Calculations on orthorhombic Al₂GaInSb₄ in Pmm2 with PBEsol (remark: without LO-TO splitting) yield a highest Γ-point phonon frequency of 315 cm⁻¹.
Calculations on tetragonal Ga₅In₂Sb₇ in I4̄m2 with PBEsol (remark: without LO-TO splitting) yield a highest Γ-point phonon frequency of 216 cm⁻¹.
Calculations on hexagonal IrNaTe₂ in P6₃/mmc (-0.75% biaxial strain in the (0001) plane) with PBEsol (remark: without LO-TO splitting) yield a highest Γ-point phonon frequency of 190 cm⁻¹.
Calculations on cubic VAlO₄ in F4̄3m with PET-OMat-S+D3(BJ) (machine-learned potential) (remark: without LO-TO splitting) yield a highest Γ-point phonon frequency of 1020 cm⁻¹.
With PBEsol, we obtain for EuCo2P2 in I4/mmm (remark: without LO-TO splitting) a highest Γ-point phonon frequency of 375 cm⁻¹.
Calculations on orthorhombic In₂S₂Se in Immm (on the lattice of Sc2S2Se) with PET-MAD-S 1.6 (machine-learned potential) (remark: without LO-TO splitting) yield a highest Γ-point phonon frequency of 388 cm⁻¹.
With PET-OMat-S (machine-learned potential), we obtain for orthorhombic PbSn₃Rh₂ in Fmm2 (remark: without LO-TO splitting) a highest Γ-point phonon frequency of 206 cm⁻¹.
With PBEsol, we obtain for tetragonal Ru₅NiCo₂ in I4/mmm (remark: without LO-TO splitting) a highest Γ-point phonon frequency of 252 cm⁻¹.
With HSE06, we obtain for Ca4PbO5 in I4 (on the lattice of Sr4PbO5) (remark: without LO-TO splitting) a highest Γ-point phonon frequency of 362 cm⁻¹.
Calculations on orthorhombic SnCsBr₃ with PET-OMat-S (machine-learned potential) (remark: without LO-TO splitting) yield a highest Γ-point phonon frequency of 163 cm⁻¹.
With PBEsol, we obtain for tetragonal Al₅RhZr in P4/mmm (remark: without LO-TO splitting) a highest Γ-point phonon frequency of 363 cm⁻¹.
Calculations on Pt5Sn in C2/m with HSE06 (remark: without LO-TO splitting) yield a highest Γ-point phonon frequency of 188 cm⁻¹.
Calculations on tetragonal Sr₄SbPBr₂ in I4̄m2 with PBEsol (remark: without LO-TO splitting) yield a highest Γ-point phonon frequency of 250 cm⁻¹.
With HSE06, we obtain for tetragonal Zn₄HgTe₅ in I4̄m2 (remark: without LO-TO splitting) a highest Γ-point phonon frequency of 195 cm⁻¹.
Calculations on monoclinic CuRhTe₄ in P2/m (-1.6% uniaxial strain along [100]) with SevenNet-l3i5 (machine-learned potential) (remark: without LO-TO splitting) yield a highest Γ-point phonon frequency of 186 cm⁻¹.
With PET-MAD-S 1.6+D3(BJ) (machine-learned potential), we obtain for orthorhombic BeCaBaSb₂ in Cmc2₁ (at 0.5 GPa) (remark: without LO-TO splitting) a highest Γ-point phonon frequency of 383 cm⁻¹.